Computed values

We ran MACE-MPA-0 (machine-learned potential) on CLi in P63/mmc and found that its energy difference ΔE with respect to the Immm phase is 2077 meV per atom.